## Sc3MnAg3S8(01-12) slab (R-3m), terminated by S (out of AgMnScS4) over S, from the bulk band edges
HSE06 results
electron affinity: 5.43 eV

## GeAsSe (Pnna), $\mathrm{N_{Se}}$ defect
r²SCAN+rVV10 with HSE06 band edges results
unpaired electrons (charge +1): 0.00
unpaired electrons (charge 0): 1
unpaired electrons (charge -1): 0.00

## Sr$_5$Ta$_4$O$_{15}$ (P$\bar{3}$c1)
r2SCAN results
nearest neighbours (Ta–O): 1.86 Å
nearest neighbours (Sr–O): 2.55 Å

## Fe3CoB4 (Pm), (001) surface, ending in Co over B and, on the other side, ending in Fe over B
r2SCAN results
mean surface energy: 2.74 J/m²
mean tensile surface stress averaged over directions: 0.0 N/m